Calculated properties

crystal, case, method, remark, "core-level Rh 3d5/2 binding energy (from the Fermi level, calibrated to one measured line) [eV]", core-level Rh 3d5/2 binding-energy shift (relative to the substrate's own line) [eV]
bare Rh(111) surface, "surface Rh atom (bonded to 9 Rh, and to O of the adsorbate; 0.1 Å above the adsorbate-free surface's top heavy atom; one of 2 alike) beside intact adsorbed hexafluoroacetylacetone (enol), adsorbed at a surface density of 1.01 × 10¹⁴ per cm²", PBEsol ΔSCF on r2SCAN+rVV10 geometries, "its lab check passed, but had no case like this", 306.84, -0.38